r2SCAN on HSE06 geometries predicts that C on Al's site in alpha-Al2O3 (R-3c) (charge +3, spin 1, about C1 symmetry, nucleus: Al with 6 O at 1.84 to 2.03 Å, 2.0 Å from the atom with the most spin) (remark: the isotropic part lacks core polarization) has an a_iso(²⁷Al) of -10.5 MHz and a ²⁷Al anisotropic hyperfine constant b (A∥ = a + 2b) of -0.29 MHz.
HSE06 predicts that As on Al's site in wurtzite AlN (P63mc) (charge +1, spin 1/2, about Cs symmetry, nucleus: Al with 4 N at 1.88 to 1.90 Å, 4.68 Å from the atom with the most spin, mean of 2 alike) (remark: this charge is never the stable one; rough, as it's sensitive to the k-mesh; the isotropic part lacks core polarization) has an a_iso(²⁷Al) of 7.72 MHz and a ²⁷Al anisotropic hyperfine constant b (A∥ = a + 2b) of 0.33 MHz.